Simulation summary

- amorphous phase of In-Ga-Zn-O with 1:3:6 cation stoichiometry, In atom (with a share of the trapped electrons; neighbours O at 2.09, 2.13, 2.31 and 2.32 Å; nearest metal Zn at 2.60 Å; 4.65 Å from the defect) at interstitial H (charge -1; as a hydroxyl; nearest metals Zn at 2.4 Å, Zn at 2.5 Å, Zn at 2.6 Å, Ga at 2.6 Å and Zn at 3.0 Å): HSE06 on r2SCAN geometries (remark: such values missed their lab check, which had only other elements; a learned potential made the glass; metals trap two of the electrons, and in HSE06 such forms are almost never as stable as charge +1; includes a lasting rearrangement of the glass) ¹¹⁵In quadrupolar coupling constant C_Q -419 MHz, EFG asymmetry parameter η 0.04
- glassy InGaZnO4, In atom (bonded to 5 O; 3.88 Å from the defect) at interstitial H (charge -1; as H on metal; nearest metals Ga at 1.6 Å, Zn at 1.8 Å, Ga at 2.9 Å, In at 3.0 Å and Ga at 3.2 Å): LAK on r2SCAN geometries (remark: such values missed their lab check, which had only other elements; a learned potential made the glass; usually not the lowest form at this charge) ¹¹⁵In quadrupolar coupling constant C_Q 264 MHz
- amorphous phase of In-Ga-Zn-O with 4:1:1 cation stoichiometry, In atom (bonded to 6 O; 2.56 Å from the defect) at interstitial H (charge -1; as a hydroxyl; nearest metals In at 2.3 Å, Zn at 2.4 Å, In at 2.6 Å, In at 2.7 Å and In at 3.4 Å): LAK on r2SCAN geometries (remark: such values missed their lab check, which had only other elements; a learned potential made the glass; it may ionize in a larger cell; metals trap two of the electrons, and in HSE06 such forms are almost never as stable as charge +1; includes a lasting rearrangement of the glass; the sign means little, as η is near 1) ¹¹⁵In quadrupolar coupling constant C_Q 234 MHz
- amorphous phase of In-Ga-Zn-O with 5:1:3 cation stoichiometry, In atom (bonded to 5 O at 2.07 to 2.21 Å), defect-free, quenched sample 4: r2SCAN meta-GGA (remark: such values missed their lab check, which had only other elements; a learned potential made the glass) ¹¹⁵In quadrupolar coupling constant C_Q 163 MHz, EFG asymmetry parameter η 0.51
- amorphous indium zinc oxide with an atomic In:Zn ratio of 1:3, In atom (bonded to 6 O; 2.58 Å from the defect) at interstitial H (charge -1; as a hydroxyl; nearest metals Zn at 2.2 Å, Zn at 2.3 Å, In at 2.5 Å, In at 2.6 Å and In at 2.6 Å): r2SCAN meta-GGA (remark: such values missed their lab check, which had only other elements; a learned potential made the glass; it may ionize in a larger cell; metals trap two of the electrons, and in HSE06 such forms are almost never as stable as charge +1; includes a lasting rearrangement of the glass) ¹¹⁵In quadrupolar coupling constant C_Q 150 MHz, EFG asymmetry parameter η 0.82
- amorphous phase of In-Ga-Zn-O with 2:1:1 cation stoichiometry, In atom (bonded to 6 O; 3.79 Å from the defect) at an O vacancy holding two H (charge 0; as two H on metals; the missing O was bonded to 2 Ga and 1 Zn; nearest metals Ga at 1.9 Å, Zn at 1.9 Å, Ga at 2.2 Å, Ga at 2.8 Å and In at 3.6 Å): r2SCAN meta-GGA (remark: such values missed their lab check, which had only other elements; a learned potential made the glass; includes a lasting rearrangement of the glass; the sign means little, as η is near 1) ¹¹⁵In quadrupolar coupling constant C_Q -120 MHz, EFG asymmetry parameter η 0.96
- amorphous phase of In-Ga-Zn-O with 3:1:1 cation stoichiometry, In atom (bonded to 6 O at 2.10 to 2.61 Å), defect-free, quenched sample 3: r2SCAN with semicore states (remark: such values missed their lab check, which had only other elements; a learned potential made the glass; the sign means little, as η is near 1) ¹¹⁵In quadrupolar coupling constant C_Q 163 MHz
- amorphous indium gallium oxide with an atomic In:Ga ratio of 3:1, In atom (bonded to 5 O and 1 H; to 6 O without the defect; 2.36 Å from the defect) at an O vacancy holding one H (charge -1; as H on metal; the missing O was bonded to 3 In and 1 Ga; nearest metals Ga at 1.3 Å, In at 1.7 Å, In at 2.6 Å, In at 2.6 Å and In at 3.7 Å): HSE06 on r2SCAN geometries (remark: such values missed their lab check, which had only other elements; a learned potential made the glass; metals trap two of the electrons, and in HSE06 such forms are almost never as stable as charge +1) ¹¹⁵In quadrupolar coupling constant C_Q 176 MHz
- amorphous phase of In-Ga-Zn-O with 10:1:1 cation stoichiometry, In atom (bonded to 6 O at 2.14 to 2.36 Å), defect-free, quenched sample 3: r2SCAN meta-GGA (remark: such values missed their lab check, which had only other elements; a learned potential made the glass) ¹¹⁵In quadrupolar coupling constant C_Q -155 MHz, EFG asymmetry parameter η 0.60
- amorphous indium zinc oxide with an atomic In:Zn ratio of 1:1, In atom (bonded to 5 O; 2.75 Å from the defect) at interstitial H (charge +1; as a hydroxyl; nearest metals Zn at 2.5 Å, Zn at 2.5 Å, In at 2.8 Å, In at 2.9 Å and In at 3.1 Å): HSE06 on r2SCAN geometries (remark: such values missed their lab check, which had only other elements; a learned potential made the glass) ¹¹⁵In quadrupolar coupling constant C_Q -116 MHz
- amorphous phase of In-Ga-Zn-O with 1:1:2 cation stoichiometry, In atom (bonded to 6 O; 3.52 Å from the defect) at an O vacancy holding one H (charge -1; as H on metal; the missing O was bonded to 2 Ga and 1 Zn; nearest metals Ga at 1.6 Å, Zn at 2.0 Å, In at 3.0 Å, Zn at 3.2 Å and Zn at 3.4 Å): r2SCAN meta-GGA (remark: such values missed their lab check, which had only other elements; a learned potential made the glass; it may ionize in a larger cell; metals trap two of the electrons, and in HSE06 such forms are almost never as stable as charge +1; includes a lasting rearrangement of the glass) ¹¹⁵In quadrupolar coupling constant C_Q 192 MHz, EFG asymmetry parameter η 0.15
- amorphous indium gallium oxide with an atomic In:Ga ratio of 1:1, In atom (bonded to 6 O at 2.03 to 2.36 Å), defect-free, quenched sample 2: HSE06 on r2SCAN geometries (remark: such values missed their lab check, which had only other elements; a learned potential made the glass; the sign means little, as η is near 1) ¹¹⁵In quadrupolar coupling constant C_Q -270 MHz
- glassy In2O3, In atom (bonded to 5 O at 2.06 to 2.17 Å), defect-free, quenched sample 1: r2SCAN meta-GGA (remark: such values missed their lab check, which had only other elements; a learned potential made the glass; the sign means little, as η is near 1) ¹¹⁵In quadrupolar coupling constant C_Q 122 MHz, EFG asymmetry parameter η 0.97
- amorphous In-Ga-Zn oxide (In:Ga:Zn = 2:1:3), In atom (bonded to 5 O; to 6 O without the defect; 2.39 Å from the defect) at an O vacancy (charge 0; the missing O was bonded to 2 In and 2 Zn; nearest metals Zn at 1.6 Å, In at 1.7 Å, In at 2.4 Å, Zn at 2.4 Å and Zn at 3.7 Å): HSE06 on r2SCAN geometries (remark: such values missed their lab check, which had only other elements; a learned potential made the glass) ¹¹⁵In quadrupolar coupling constant C_Q -147 MHz
- amorphous phase of In-Ga-Zn-O with 1:1:4 cation stoichiometry, In atom (neighbours O at 2.04, 2.08, 2.09, 2.21 and 2.35 Å; nearest metal In at 3.12 Å; 2.43 Å from the defect) at an O vacancy (charge +2; the missing O was bonded to 2 In and 2 Zn; nearest metals Zn at 2.4 Å, In at 2.4 Å, In at 2.4 Å, Zn at 2.9 Å and Zn at 3.4 Å): LAK on r2SCAN geometries (remark: such values missed their lab check, which had only other elements; a learned potential made the glass) ¹¹⁵In quadrupolar coupling constant C_Q -206 MHz, EFG asymmetry parameter η 0.75
- amorphous phase of In-Ga-Zn-O with 2:2:1 cation stoichiometry, In atom (bonded to 5 O at 2.06 to 2.20 Å) (the lower in coupling of 2 such), defect-free, quenched sample 5: r2SCAN meta-GGA (remark: such values missed their lab check, which had only other elements; a learned potential made the glass) ¹¹⁵In quadrupolar coupling constant C_Q -187 MHz, EFG asymmetry parameter η 0.85
- amorphous phase of In-Ga-Zn-O with 3:1:2 cation stoichiometry, In atom (bonded to 5 O; to 6 O without the defect; 3.49 Å from the defect) at an O vacancy holding two H (charge 0; as two H on metals; the missing O was bonded to 1 In, 1 Ga and 2 Zn; nearest metals Zn at 1.9 Å, Ga at 1.9 Å, Zn at 2.2 Å, In at 2.8 Å and Ga at 3.4 Å): LAK on r2SCAN geometries (remark: such values missed their lab check, which had only other elements; a learned potential made the glass) ¹¹⁵In quadrupolar coupling constant C_Q 319 MHz
- amorphous phase of In-Ga-Zn-O with 4:2:3 cation stoichiometry, In atom (bonded to 6 O at 2.04 to 2.49 Å), defect-free, quenched sample 1: r2SCAN meta-GGA (remark: such values missed their lab check, which had only other elements; a learned potential made the glass) ¹¹⁵In quadrupolar coupling constant C_Q -212 MHz, EFG asymmetry parameter η 0.04
- amorphous indium zinc oxide with an atomic In:Zn ratio of 5:1, In atom (bonded to 5 O at 2.06 to 2.16 Å), defect-free, quenched sample 2: LAK on r2SCAN geometries (remark: such values missed their lab check, which had only other elements; a learned potential made the glass) ¹¹⁵In quadrupolar coupling constant C_Q -57 MHz
- amorphous indium zinc oxide with an atomic In:Zn ratio of 1:2, In atom (bonded to 6 O at 2.12 to 2.33 Å), defect-free, quenched sample 2: r2SCAN meta-GGA (remark: such values missed their lab check, which had only other elements; a learned potential made the glass) ¹¹⁵In quadrupolar coupling constant C_Q -158 MHz, EFG asymmetry parameter η 0.57
- amorphous indium gallium oxide with an atomic In:Ga ratio of 1:2, In atom (with a share of the trapped electrons; neighbours O at 2.10, 2.14, 2.39 and 2.49 Å; nearest metal Ga at 2.75 Å; 1.9 Å from the defect) at an O vacancy (charge 0; the missing O was bonded to 2 In and 1 Ga; nearest metals Ga at 1.6 Å, In at 1.9 Å, In at 2.4 Å, Ga at 3.0 Å and Ga at 3.4 Å): LAK on r2SCAN geometries (remark: such values missed their lab check, which had only other elements; a learned potential made the glass) ¹¹⁵In quadrupolar coupling constant C_Q -374 MHz, EFG asymmetry parameter η 0.69